tungsten mononitride (P6$_3$/mmc), keeping the NbN lattice; DFT (PBEsol); average nearest-neighbour interatomic distance: 2.193 Å; average nearest-neighbor distance at the 6-coordinate W site: 2.193 Å
TiSiC$_2$ (P$\bar{4}$m2); DFT (PBE); mean atomic volume: 12 Å^3/atom
antifluorite Rb2Se (Fm-3m), -0.75% biaxial strain in the (001) plane; DFT (LDA); average electron effective mass: 0.30 m₀
GaScN2 (P3m1); DFT (PBEsol); modulus of rigidity (Hill average): 58.15 GPa; isotropic Young's modulus in the Voigt–Reuss–Hill (VRH) scheme: 155.3 GPa; C11: 259.6 GPa; C12: 121.2 GPa; C13: 119.5 GPa
ZnHgSeTe (R3m); DFT (PBEsol); incompressibility: 48 GPa
GaAl2As2Sb (I-4m2); DFT (r2SCAN); reciprocal of the direction-averaged inverse hole effective mass: 0.193 m₀
TaNbC$_2$ (P$\bar{6}$m2); PET-OMat-S (machine-learned potential); lowest zone-center optical phonon frequency (negative if imaginary): 183.5 cm-1
rock-salt BaTe (Fm-3m), -2% biaxial strain in the (001) plane; DFT (PBEsol) (remark: doubtful); average electron effective mass: 0.32 m₀